Calculated properties

crystal	system	theory	remark	0 K thermochemical threshold energy [eV]
the gas-phase dissociative electron attachment e⁻ + 4-MeOC6H4NH2 → C7H7O (SMILES COc1cc[c]cc1) + NH2⁻	parent molecule: 4-methoxyaniline	CCSD(T)//ωB97X-D3(BJ)	not checked against measurements	3.66
gas-phase dissociative ionization e⁻ + GeMe(OMe)2 → Ge(OMe)2 + CH3⁺ + 2 e⁻	-	CCSD(T)//ωB97X-D3(BJ)	not checked against measurements	10.76
the gas-phase ion-pair formation e⁻ + MoO2(OiPr) → MoO2⁻ + OiPr⁺ (rearranged) + e⁻	-	CCSD(T)//ωB97X-D3(BJ)	not checked against measurements; some of this molecule's thresholds have a large triples correction	8.31
gas-phase ion-pair formation e⁻ + HfI(NMe2)2 → HfI(NMe2)⁻ + NMe2⁺ (rearranged) + e⁻	-	B2GP-PLYP-D3(BJ)//ωB97X-D3(BJ)	not checked against measurements	8.99